Computed values

Within PET-OMAD-S (machine-learned potential), Bi2O2Se [I4/mmm] is found to have a highest Gamma-point phonon wavenumber of the calculated cell of 469.4 cm^-1. Within PET-MAD-S 1.6 (machine-learned potential), Au4SnSb [P4mm] is found to have a highest Gamma-point phonon wavenumber of the calculated cell of 137.3 cm^-1. As3B4P [Cm] was studied in GFN1-xTB (tight binding), where its highest Gamma-point phonon wavenumber of the calculated cell equals 728.9 cm^-1 and its ΔE_mix vs. P63mc BAs and P63mc BP equals 4.257 meV/atom. F2La2SeTe [Amm2] was studied in hybrid DFT (HSE06), where its highest Gamma-point phonon wavenumber of the calculated cell equals 302.6 cm^-1. AlIn3N4 [P-43m] was studied in DFT-PBEsol, where its highest Gamma-point phonon wavenumber of the calculated cell equals 631.8 cm^-1 and its ΔE_mix vs. F-43m AlN and F-43m InN equals 32.84 meV/atom. Within DFT-PBEsol, Ca3In6Bi2Sb [C2/m] (remark: doubtful: the k-mesh, or the interpolation on it, may be too coarse) is found to have a highest Gamma-point phonon wavenumber of the calculated cell of 179.9 cm^-1. Within PET-MAD-S 1.6 (machine-learned potential), Al2GeRb2Si [Amm2] is found to have a highest Gamma-point phonon wavenumber of the calculated cell of 427.3 cm^-1. KMgNaP2Zn [Pmm2] was studied in DFT (r2SCAN), where its highest Gamma-point phonon wavenumber of the calculated cell equals 350.0 cm^-1 and its ΔE_mix vs. P4mm KNaMg2P2 and P4mm KNaZn2P2 equals -5.688 meV/atom. half-Heusler LuNiSb [F-43m] was studied in DFT-PBEsol, where its highest Gamma-point phonon wavenumber of the calculated cell equals 196.4 cm^-1. Ca3CdO4 [Cmmm] was studied in r²SCAN+D3(BJ)-ATM, where its highest Gamma-point phonon wavenumber of the calculated cell equals 486.8 cm^-1. Within PET-OMat-S+D3(BJ) (machine-learned potential), Ag4Au4SeS3 [Cm] is found to have a highest Gamma-point phonon wavenumber of the calculated cell of 315.5 cm^-1. Within DFT-PBEsol, Al2S3SeZn [Cm] is found to have a highest Gamma-point phonon wavenumber of the calculated cell of 458.8 cm^-1 and a ΔE_mix vs. P-42m ZnAl2Se4 and P-42m ZnAl2S4 of 4.406 meV/atom. Within DFT (r2SCAN), RbCdIrBr6 [P312] is found to have a highest Gamma-point phonon wavenumber of the calculated cell of 218.0 cm^-1. Within DFT (r2SCAN), CaO4W [I41/a] is found to have a highest Gamma-point phonon wavenumber of the calculated cell of 925.3 cm^-1. Ti2SO2 [C2] was studied in SevenNet-l3i5 (machine-learned potential), where its highest Gamma-point phonon wavenumber of the calculated cell equals 492.3 cm^-1. Within SevenNet-0 (machine-learned potential), FeMnNi4Pt4 [P2/m] (remark: not the ground state) is found to have a highest Gamma-point phonon wavenumber of the calculated cell of 320.5 cm^-1 and a ΔE_mix vs. R-3m FePt2Ni2 and R-3m MnPt2Ni2 of 6.019 meV/atom.